DFT results

Crystal & Symmetry & System & Functional & Remark & Result \\
\hline
amorphous HfO₂ with a surface OH density of 6.7 nm⁻² & - & O atom (bonded to C, and to 2 Hf of the surface) of intact adsorbed butanal, adsorbed at a surface density of 0.84 × 10¹⁴ per cm² & r²SCAN on r²SCAN+rVV10 geometries & one small patch, and a learned potential made the glass; a bond of the surface opens & atoms-in-molecules (AIM) charge on O in the ground state -1.26 e; Bader charge on core-ionised O, counting the hole's positive charge -0.75 e; increase in the adsorbate's Bader electron population with the core hole (an overestimate of the charge transfer) 0.32 \\
orthorhombic YCd₃ & Cmcm & DFT-r2SCAN optimised structure, c0 < a0 < b0 & r²SCAN + Boltzmann transport with a constant mean free path & this method missed its lab check; the mean Hall coefficient's sign depends on the scattering that is assumed; the bands' parts of the mean Hall coefficient nearly cancel, so unequal scattering could change even its sign & low-field Hall coefficient R0 for H ∥ a at T = 295 K -0.853 ×10⁻¹⁰ m³/C; 295 K ordinary Hall coeff. (low field, B along b, − for electrons, + for holes) -0.226 ×10⁻¹⁰ m³/C; normal Hall coefficient at 295 K in a weak magnetic field parallel to c (negative for n-type conduction) 4.10 ×10⁻¹⁰ m³/C; directional mean of the ordinary Hall coefficient for ωcτ ≪ 1 at 295 K (RH < 0 for electrons) 1.01 ×10⁻¹⁰ m³/C \\
a-InGaZnO₄ at a low density of 5.53 g/cm³ & - & O atom (bonded to 1 Ga and 3 Zn; 3.15 Å from the defect) at an O vacancy (charge 0; the missing O was bonded to 1 In, 1 Ga and 1 Zn; nearest metals Zn at 2.2 Å, In at 2.2 Å, Ga at 2.6 Å, Zn at 3.2 Å and Zn at 3.3 Å) & r²SCAN & not checked against measurements; a learned potential made the glass; it may ionize in a larger cell; with the core hole its sign may differ & O 1s XPS binding energy shift (initial-state approximation) referenced to the mean of all O sites in the defect-free film 0.81 eV; initial-state chemical shift of the O 1s XPS binding energy from the same atom's defect-free value 0.25 eV \\
bare Cu(111) & - & inhibitor layer of pyridine (bound by pyridine → C5H4N* + ½ H2), 1.48 nm² cell, 0.7 molecules per nm² & r²SCAN+rVV10 & - & fraction of surface area covered by the molecules' vdW spheres 0.14; maximum gap diameter, d_max 9.8 Å; mean top-atom height of the adsorbed molecules above the surface 5.2 Å \\
H2O adsorbed on Ir(111) & - & - & r²SCAN+rVV10//rev-vdW-DF2 & the same calculation in rev-vdW-DF2 missed its lab check on binding energies & Gibbs adsorption energy within the harmonic approximation at 200 °C and 10 Pa 0.37 eV; Gibbs adsorption energy within the harmonic approximation at 300 °C and 10 Pa 0.58 eV; Gibbs adsorption energy within the harmonic approximation at 400 °C and 10 Pa 0.78 eV \\
hexagonal SiC & P6₃mc & vanadium replacing silicon at the carbon-core 30° Shockley partial basal dislocation, 4H polytype, Burgers vector 1/3⟨1-100⟩, line along ⟨11-20⟩, glide plane (0001), core structure: glide set, with its core atoms paired along the line, one defect per 12.3 Å of line & r²SCAN & not checked against measurements & Fermi level above the bulk VBM at which the defect at the core changes between charge states +1 and 0 0.61 eV; Fermi level above the bulk VBM at which the defect at the core changes between charge states 0 and -1 1.42 eV; bulk defect level (+1/0) above Ev 0.98 eV; bulk defect level (0/-1) above Ev 1.76 eV \\
NiSi(010) (bare, space group Pnma, shortest axis b) & - & MoCl5 adsorbed, 1.13 nm² supercell & transition-state theory on optB88-vdW//r²SCAN+rVV10 & not checked against measurements; the slab has a lower form & Arrhenius Ea for molecular desorption at 250 °C 3.74 eV; log10 of the rate coefficient for molecular desorption in s⁻¹ at 150 °C -25.6; log10 of the rate coefficient for molecular desorption in s⁻¹ at 250 °C -17.1; log10 of the rate coefficient for molecular desorption in s⁻¹ at 350 °C -11.3; log10 of the rate coefficient for molecular desorption in s⁻¹ at 450 °C -7.2 \\
gaseous ScH2⁻ & - & singlet, anion of: scandium dihydride & ωB97X-D3(BJ) & - & Hirshfeld charge on Sc -0.41 e; Hirshfeld atomic charge of each H -0.30 e \\
amorphous multicomponent oxide with In, Ga and Zn cations in a mole ratio of 1:1:4 & - & Ga atom (bonded to 4 O; 3.82 Å from the defect) at an O vacancy (charge +2; the missing O was bonded to 2 In and 2 Zn; nearest metals Zn at 2.4 Å, In at 2.4 Å, In at 2.4 Å, Zn at 2.9 Å and Zn at 3.4 Å) & r²SCAN & not checked against measurements; a learned potential made the glass; without the cell's charged background, about 0.2 eV higher per unit of positive charge; with the core hole its sign may differ & Ga 1s XPS binding energy shift (initial-state approximation) referenced to the mean of all Ga sites in the defect-free film -0.19 eV; initial-state chemical shift of the Ga 1s XPS binding energy from the same atom's defect-free value 0.01 eV \\
NH₂- and H-passivated Si(100)-(2×1) with one of each on every dimer and the NH₂ groups lined up on a single side of the row & - & reaction N-H* + SiMe3(NMe2) → N-SiMe3* + HNMe2 (SiMe3(NMe2) = (dimethylamino)trimethylsilane), 1.18 nm² supercell & optB88-vdW//r²SCAN+rVV10 & not checked against measurements & reaction energy from the separated reactants to the adsorbed products -0.90 eV; reaction energy from the separated reactants to the separated products -0.40 eV; ΔE_des (gaseous product) 0.51 eV \\
amorphous In-Zn mixed oxide with a molar In-to-Zn ratio of 5:1 & - & In atom (bonded to 5 O; 3.78 Å from the defect) at an O vacancy holding one H (charge +1; as H on metal; the missing O was bonded to 4 In and 1 Zn; nearest metals Zn at 1.9 Å, In at 2.4 Å, In at 2.6 Å, In at 2.8 Å and In at 2.8 Å) & LAK on r²SCAN geometries & such values missed their lab check, which had only other elements; a learned potential made the glass; the sign means little, as η is near 1 & ¹¹⁵In quadrupole coupling C_Q (eQV_zz/h) -296 MHz \\
a-Si₃N₄ with an areal density of 4.3 per nm² for NH₂ and 4.3 per nm² for NH & - & reaction N-H* + HfCp(NMe2)3 → N-Hf(C5H5)(NMe2)2* + HNMe2 (HfCp(NMe2)3 = (cyclopentadienyl)tris(dimethylamido)hafnium) at a full inhibitor layer of acetylacetone (enol) (bound by Hacac + NH2* → C5H7O2* + NH3; 3.4 per nm²), less one molecule per cell,, at a gas pressure of 10 Pa, in a 1.16 nm² simulation cell & transition-state theory on optB88-vdW//r²SCAN+rVV10 & not checked against measurements; from a constrained structure, not a true saddle; its edge-sharing tetrahedra may be unusually reactive; one patch of a glass that a learned potential made; the slab has a lower form; with estimated vibrations & Arrhenius activation energy of the reaction from the adsorbed state at 250 °C 2.18 eV; log10 of the first-order rate constant for reaction of the adsorbed species, in s⁻¹, at 250 °C -10.0; log10 of the reaction probability at 250 °C -19.0 \\
hexagonal Ti₅Si₃ & P6₃/mcm & off-stoichiometric, +0.2 at.% Si & PBEsol + dilute-defect thermodynamics & the same calculation in r2SCAN missed its lab check on diffusion in compounds & Q_eff(V_Ti, ⟂ c, 300 °C) = E_f + Em 5.03 eV; effective activation energy for divacancy-mediated diffusion in the basal plane at 300 °C (formation + migration) 6.87 eV \\
gaseous IrCp(CO)2 & - & - & PBE0-D3(BJ) & - & molecular dipole moment 3.86 D; ε_HOMO -6.08 eV; calculated E_gap (HOMO-LUMO) 5.30 eV; vibrational zero-point energy 267.9 kJ mol⁻¹; S° at T = 298 K 407 J/(mol K); harmonic frequency of the mode with the highest IR intensity 2074 1/cm \\
surface reaction AlH(CH₃)₂Cl* + Ti(CH₃)Cl₂* → Ti(CH₃)₂Cl₂* + AlH(CH₃)Cl* on the Al-terminated γ-TiAl(110) surface & - & - & r²SCAN+rVV10//rev-vdW-DF2 & this method puts whole depositions too far uphill; a bond is so stretched that an adsorbate may be little more than its pieces; the energy of spin polarization is rev-vdW-DF2's; the slab's lower magnetic state isn't used & energy change of the surface reaction, each species adsorbed on its own -0.34 eV \\
the gas-phase dissociative ionization e⁻ + MoPhF5 → MoF5⁺ + Ph + 2 e⁻ & - & - & ωB97M-V//ωB97X-D3(BJ) & not checked against measurements & 0 K thermochemical limit for the reaction 11.55 eV \\
Zn and Hf co-doped wurtzite AlN (8.33% and 8.33% of cation sites, respectively) & - & (0001) thin film under +2% biaxial strain, one quasirandom Al₄₀Zn₄Hf₄N₄₈ supercell & r²SCAN+rVV10 & - & density 4.249 g/cm^3; effective polar phonon frequency perpendicular to c 606 1/cm; ω_eff,∥ of the polar phonons (∥ c) 511 1/cm \\
gaseous TaMeCl3 & - & name: trichloro(methyl)tantalum & ωB97M-V//ωB97X-D3(BJ) & - & energy change of the cation on relaxation from the neutral geometry -0.49 eV \\
the aqueous conversion of [In(C3H4N2)2(H2O)4]³⁺ (octahedral, singlet, ligand bound by 2 ring N, protonated at ring N ×2) to [In(C3H4N2)2(H2O)5]³⁺ (pentagonal bipyramidal, singlet, ligand bound by 2 ring N, protonated at ring N ×2) & - & balanced by liquid water; ligand, in any protonation state: imidazole & PBE0-D3(BJ)/SMD//B3LYP-D4 with no outer waters & not checked against measurements & ΔG° at 25 °C 14.5 kJ mol⁻¹ \\
monolayer In₂S₃ in the α-In₂Se₃ structure & - & at +2% biaxial strain, in a form with sixfold metals and the middle anion centred (AbCaB), on the polar form's lattice & LDA & not checked against measurements & energy relative to the polar form 67.23 meV per 5-atom cell \\
amorphous In-Ga-Zn oxide (In:Ga:Zn = 2:1:2) & - & O atom (neighbours Zn at 1.96 Å (which has 4 O), In at 2.15 Å (5 O), In at 2.16 Å (6 O), In at 2.25 Å (6 O)), defect-free, quenched sample 4 & HSE06 ΔSCF on r²SCAN geometries & not checked against measurements; a learned potential made the glass & O 1s core-level binding energy shift relative to the O average in the defect-free film -0.02 eV \\
the reaction SiH2* → SiH* + H* on Si-terminated Mo3Si(110) & - & - & optB88-vdW//rev-vdW-DF2 & the same calculation in rev-vdW-DF2 missed its lab check; the top lies below the separated reactants or products & activation energy from the adsorbed reactant 0.21 eV \\
reaction Ni(iPr-amd)2(g) + 2 SiH4(g) → NiSi2(s) + 2 CH3CH(CH3)NCCH2(g) + 2 CH3CN(g) + C2H2(g) + 8 H2(g) & - & iPr-amd: N,N'-diisopropylacetamidinate & ωB97M(2) with measured sublimation enthalpies and rev-vdW-DF2's formation energy of the solid & the same calculation in ωB97M-V missed its lab check & ΔHr at 298 K 6.34 eV \\
orthorhombic Pd₃Pb₂As & Cmc2₁ & r2SCAN-relaxed structure, c < b < a & HSE06 + Boltzmann transport with a constant mean free path & the same calculation in r2SCAN missed its lab check & low-field Hall coefficient R0 for H ∥ a at T = 295 K -5.73 ×10⁻¹⁰ m³/C; 295 K ordinary Hall coeff. (low field, B along b, − for electrons, + for holes) -3.83 ×10⁻¹⁰ m³/C; normal Hall coefficient at 295 K in a weak magnetic field parallel to c (negative for n-type conduction) -5.52 ×10⁻¹⁰ m³/C; directional mean of the ordinary Hall coefficient for ωcτ ≪ 1 at 295 K (RH < 0 for electrons) -5.03 ×10⁻¹⁰ m³/C \\
gaseous tris(N,N'-diisopropylformamidinato)yttrium (Y(iPr-fmd)3) & - & Y atom (bonded to 6 N and 3 C), isolated molecular species & PBEsol ΔSCF on r²SCAN+rVV10 geometries & its lab check passed, but lacked some of these elements; its calibration, in a metal, may not carry over; less sure for a transition metal in a compound & Y 3d5/2 BE (vs. E_vac, one-point calibration to experiment) 162.02 eV \\
amorphous Ga-Zn mixed oxide with a molar Ga-to-Zn ratio of 2:1 & - & Ga atom (bonded to 4 O at 1.80 to 1.89 Å) (the higher in coupling of 2 such), sample 2, generated by quenching, no defect introduced & HSE06 on r²SCAN geometries & such values missed their lab check; a learned potential made the glass; the sign means little, as η is near 1 & ⁷¹Ga quadrupolar coupling constant C_Q -11.6 MHz \\
gas-phase dissociative ionization e⁻ + PH2Me → PHMe + H⁺ + 2 e⁻ & - & - & B2GP-PLYP-D3(BJ)//ωB97X-D3(BJ) & not checked against measurements & 0 K thermochemical limit for the reaction 16.91 eV \\
clean Mo(110) & - & reaction [C5H4N]* + Mo(PhEt)2 → [C5H4N]Mo(PhEt)* + PhEt (Mo(PhEt)2 = bis(ethylbenzene)molybdenum) at a full inhibitor layer of pyridine (bound by pyridine → C5H4N* + ½ H2; 4.6 per nm²), 1.54 nm² supercell & optB88-vdW//r²SCAN+rVV10 & not checked against measurements; a structure isn't fully relaxed & reaction energy from the separated reactants to the separated products 1.41 eV \\
wet-etch step in which aqueous HF₂⁻ breaks the Si-O bond of the SiO₂ cluster model Si(OH)₃-OSiH₃ & - & associative pathway, 2 additional explicit waters, etchant concentration 1 mol/L & ωB97M-V/SMD//B3LYP-D4 & this method missed its lab check & Gibbs energy change ΔG for forming the prereaction complex from the separated reactants at 25 °C 1.4 kJ mol⁻¹; ΔG‡(TS1) vs. separated reactants (Si–F formation, 25 °C) 38.8 kJ mol⁻¹; relative free energy ΔG of the adduct IM1 at 25 °C (separated reactants taken as zero) 25.7 kJ mol⁻¹; Gibbs free energy of the second transition state (H transfer) relative to the separated reactants at 25 °C 34.2 kJ mol⁻¹; second-intermediate free energy referenced to the free reactants (adduct, 25 °C) 33.2 kJ mol⁻¹; Gibbs free energy of TS3 (Si-O bond cleavage) relative to the separated reactants at 25 °C 40.6 kJ mol⁻¹ \\
monoclinic ordered Sc₀.₁₂₅Al₀.₈₇₅N & Cm & carbon-on-scandium substitution, atomically ordered alloy & HSE06 & the host's gap may be too narrow; this method missed its lab check & (+/-) level relative to the valence band maximum 4.22 eV; (+/-) level's depth below the conduction band minimum 1.16 eV \\
B1 MgO & - & carbon-on-oxygen substitution, defect charge of -2 & HSE06 & - & isotropic on-site force constant of C 23.1 eV/Å² \\
Si-N bond-breaking step in wet etching of hydrogen-rich nitride or polysilazane by water alone (cluster model SiH₂(NH₂)-NHSiH₃) & - & microsolvated by 3 additional waters, in pure water, associative channel & LC-ωPBE-D3(BJ)/SMD//B3LYP-D4 & this method missed its lab check; no saddle was found, so a constrained structure stands in for it & ΔG_TS4 relative to the sum of the isolated reactants (Si-N scission, T = 25 °C) 8.7 kJ mol⁻¹ \\